Calculated properties

At the HSE06 level, Cd_Cu in a sheet of CuC₄N₂H₄Cl₂ (1 out of 4) shows a valence band maximum below the vacuum level of 6.94 eV. According to HISS, the (110) surface of CuBO2 (I-42d) (15.2 Å film) has a valence band maximum below the vacuum level of 6.42 eV. At the HSE06 level, RbC (010) (Pnma) (7.0 Å slab) shows a valence band maximum below the vacuum level of 3.85 eV. According to HSE06, the (311) surface of Po (Pm-3m) (6.0 Å film) has a valence band maximum below the vacuum level of 4.95 eV. At the r2SCAN level, Cu₂InAlTe₄ (100) (I4̄) (15.2 Å slab) shows a valence band maximum below the vacuum level of 4.83 eV. At the PBEsol level, LaSnSbO₆ (112̄0) (P312) (8.0 Å slab) shows a valence band maximum below the vacuum level of 6.90 eV. According to TASK, a sheet of HfTeSe4 (C2/m) (1 layer) has a valence band maximum below the vacuum level of 5.76 eV. At the HSE06 level, CdZnS₂ (100) (P4̄m2) (9.8 Å slab) shows a valence band maximum below the vacuum level of 6.56 eV. At the r2SCAN level, In₂Ga₃AsSb₄ (100) (Imm2) (6.6 Å slab) shows a valence band maximum below the vacuum level of 4.71 eV. According to r2SCAN, NaBGeO₄ (100) (I4̄) (9.6 Å slab) has a valence band maximum below the vacuum level of 6.58 eV. According to r2SCAN, the (11-20) surface of CdHg2Zn2S5 (R3m) (8.0 Å film) has a valence band maximum below the vacuum level of 6.12 eV. At the vdW-DF-C09 level, a freestanding sheet of In₂Ga₄Te₃S₃ (remark: doubtful) shows a valence band maximum below the vacuum level of 5.49 eV.